Calculations on Sc at the Hf position (ScHf) in hafnium(IV) silicate in I4₁/amd (charge 0, spin 1/2, about C1 symmetry, nucleus: Sc with 8 O at 2.08 to 2.71 Å, part of the defect, 2.71 Å from the atom with the most spin) with PBEsol on HSE06 geometries (remark: transition-metal guests' couplings missed their lab check; a lower, rearranged state exists) yield an isotropic component of the ⁴⁵Sc hyperfine interaction of -3.84 MHz and an axial ⁴⁵Sc HFC parameter b (A_∥ = A_iso + 2b) of 0.73 MHz.

With binary-encounter-Bethe (BEB) theory on G0W0 levels//ωB97X-D3(BJ), we obtain for gaseous BH2(OH2) (name: aquadihydridoboron) (remark: not checked against measurements) a k_ion (Maxwellian electrons, k_BT = 2 eV) of 7.4e-16 m³/s, a k_ion (Maxwellian electrons, k_BT = 3 eV) of 3.3e-15 m³/s, a k_ion (Maxwellian electrons, k_BT = 5 eV) of 1.4e-14 m³/s and a k_ion (Maxwellian electrons, k_BT = 10 eV) of 5.2e-14 m³/s.

Calculations on an O atom (bonded to 1 Ga and 2 Zn at 1.87 to 2.01 Å) in amorphous indium gallium zinc oxide with an atomic ratio of In:Ga:Zn = 1:3:6 (quenched sample no. 5, free of defects) with r2SCAN (remark: such values missed their lab check; a learned potential made the glass) yield a ¹⁷O quadrupole coupling C_Q (eQV_zz/h) of -5.32 MHz and a quadrupolar asymmetry parameter η_Q of 0.88.

With r2SCAN, we obtain for an O atom (neighbours Ga at 1.84 Å (which has 4 O), Ga at 1.86 Å (4 O), Ga at 1.99 Å (4 O); H at 2.28 Å; 2.28 Å from the defect) at an O vacancy holding one H (charge +1; as H on metal; the missing O was bonded to 3 Ga; nearest metals Ga at 1.7 Å, Ga at 1.9 Å, Ga at 2.2 Å, In at 3.2 Å and Ga at 3.7 Å) in a-In-Ga-O (cation ratio In:Ga = 1:2) (remark: such values missed their lab check; a learned potential made the glass; includes a lasting rearrangement of the glass) a ¹⁷O quadrupole coupling C_Q (eQV_zz/h) of 6.21 MHz and a quadrupolar asymmetry parameter η_Q of 0.21.

Calculations on Ge (Fd-3m) with Mg on 0.781% of the Ge sites (3.4×10²⁰ cm⁻³) (periodic array of neutral dopants, at the undoped r2SCAN lattice, no spin-orbit coupling, conduction band edge taken at L) with r2SCAN (remark: not checked against measurements) yield an E_v(doped) − E_v(undoped) for the lowest sublevel of the split edge of -0.411 eV, a share of the valence-band-edge spectral weight in the lowest split level of 16 %, a doping-induced shift of the second-lowest VBM-derived level of 0.139 eV and a Bloch spectral weight of the second level of the split VBM in order of increasing energy of 82 %.

Calculations on the surface reaction COOH* → CO₂* + H* on aluminum-terminated D023-ZrAl₃(110) with harmonic transition-state theory on r2SCAN+rVV10//rev-vdW-DF2 (remark: the same calculation in rev-vdW-DF2 missed its lab check on barriers) yield a log10 of the forward rate constant in s⁻¹ at 200 °C of 0.5, a log10 of the forward rate constant in s⁻¹ at 300 °C of 2.7, a log10 of the forward rate constant in s⁻¹ at 400 °C of 4.2 and a lg(k_rev/s⁻¹) at 300 °C, site-normalised, unit coverages of 1.1.

Calculations on the gas-phase Rh(CH₂CHCH₂)₃···Zn(C₂H₅)₂ adduct formed prior to ligand exchange to Rh(CH₂CHCH₂)₂(C₂H₅) and Zn(CH₂CHCH₂)(C₂H₅) (2S+1 = 1) with PBE0-D3(BJ)//ωB97X-D3(BJ) (remark: not checked against measurements) yield a H(298 K) − ΣH(free reactants, 298 K) of -14.5 kJ mol⁻¹.

With DD-PBE0 on HSE06 geometries, we obtain for In at the Ga position adjacent to a missing N atom (InGa–VN) in gallium mononitride (charge 0, spin 1/2, about Cs symmetry, nucleus: In with 3 N at 2.15 to 2.20 Å, part of the defect, 2.86 Å from the atom with the most spin) (remark: the isotropic part lacks core polarization) an A_iso(¹¹⁵In) of 101 MHz and a ¹¹⁵In dipolar hyperfine coupling T (A∥ = A_iso + 2T) of 40.4 MHz.

Calculations on SiHI₂ adsorbed on Ni-terminated δ-Ni₂Si(100) (axes b < a < c) precovered with 2.9 PF₃ per nm² (1.05 nm² surface supercell) with r2SCAN+rVV10//rev-vdW-DF2 (remark: the same calculation in rev-vdW-DF2 missed its lab check on clean surfaces; the layer rearranges into a higher form than its reference, and a lower one may exist) yield an E_form (ref. HI(g), SiH₄(g), H₂(g)) of -3.74 eV.

Calculations on Al at the Hf position adjacent to Y at the Zr position (AlHf–YZr) in hafnium zirconate in Pc (polar orthorhombic phase, Hf and Zr in alternate (001) planes, charge -1, spin 1/2, about C1 symmetry, nucleus: O with 2 Hf at 2.02 to 2.22 Å and 1 Zr at 2.18 Å, 2.59 Å from the atom with the most spin) with DD-PBE0 on HSE06 geometries (remark: this charge is never the stable one) yield a ¹⁷O isotropic hyperfine coupling constant of -14.4 MHz, an anisotropic ¹⁷O hyperfine coupling constant b (A∥ = a + 2b) of -13.4 MHz, a ¹⁷O quadrupole coupling constant of 1.71 MHz and a spin-up minus spin-down electron count in the atom's Voronoi cell of 0.077 electrons.

Calculations on Re at the Mg position (ReMg) in magnesium monoxide (charge +2, spin 3/2, about Oh symmetry, nucleus: Mg with 6 O at 2.05 to 2.15 Å, 3.04 Å from the atom with the most spin, mean of 12 alike) with DD-PBE0 on HSE06 geometries (remark: the isotropic part lacks core polarization) yield a ²⁵Mg Fermi contact term a_iso of -0.45 MHz and a ²⁵Mg axial hyperfine parameter b (A∥ = a + 2b) of -0.15 MHz.

With r2SCAN, we obtain for an O atom (bonded to 2 In and 1 Ga; 2.79 Å from the defect) at an O vacancy holding one H (charge +1; as H on metal; the missing O was bonded to 4 In; nearest metals In at 2.1 Å, In at 2.1 Å, In at 2.4 Å, In at 2.5 Å and Ga at 3.4 Å) in a-In-Ga-O (cation ratio In:Ga = 2:1) (remark: such values missed their lab check; a learned potential made the glass) a ¹⁷O quadrupole coupling C_Q (eQV_zz/h) of 4.91 MHz and a quadrupolar asymmetry parameter η_Q of 0.46.

With r2SCAN+rVV10, we obtain for initially unpassivated rhodium (111) surface with iodine adsorbed to an areal density of 1.3 atoms/nm² (surface unit cell of 0.75 nm²) (remark: from a provisional projection; its electronic state is in doubt; r2SCAN+rVV10's magnetism here may be an artefact) an initial-state average ICOHP of the back bonds to Rh left unbroken, for surface Rh that gains 1 added I neighbors of -1.27 eV and a final-state average ICOHP of the unbroken back bonds to Rh of surface Rh atoms having 1 added I neighbors of -1.19 eV.

With HSE06, we obtain for N at the O position (NO) in cubic scandium sesquioxide in Ia3̄ (μ_tot(q = +4) = 1 μB, μ_tot(q = +3) = 2 μB, q = +4 in a metastable atomic configuration) (remark: may be a broken-symmetry spin state; one charge is never the lowest (negative U); an unsure charge correction; one charge would lose its carrier to a band; the host itself traps this carrier about as well) a (+4/+3) defect level above the top of the valence band of -0.04 eV and a (+4/+3) defect level below the bottom of the conduction band of 5.75 eV.

Calculations on P42/nmc tetragonal Hf₀.₅Zr₀.₅O₂ containing 9.38% aluminum and 9.38% vanadium on the metal sites (zero stress, one Hf₁₃Zr₁₃Al₃V₃O₆₄ special quasirandom structure (SQS)) with LDA (remark: the same calculation in r2SCAN+rVV10 missed its lab check; the tetragonal cell is distorted, and is tetragonal only on average) yield an energy relative to the polar orthorhombic Pca2_1 phase of -42.7 meV per formula unit.

With r2SCAN+rVV10, we obtain for the reaction Mg-O-H* + Sn(NMe2)4 → Mg-O-Sn(NMe2)3* + HNMe2 (next cycle's ligand exchange; following O-H* + MgCp2 → O-Mg(C5H5)* + CpH and then O-Mg(C5H5)* + H2O → O-Mg(OH)* + CpH; the grafted Mg is bonded to two O and one OH of the surface) on hydroxylated α-cristobalite SiO₂(101) (single silanols, 4.9 OH/nm²) (1.63 nm² surface cell) (remark: not checked against measurements; includes a rearrangement of the surface; the reference surface relaxed to a lower form; the starting fragment isn't quite the equation's) an adsorption energy prior to reaction (negative values indicate binding) of -2.13 eV.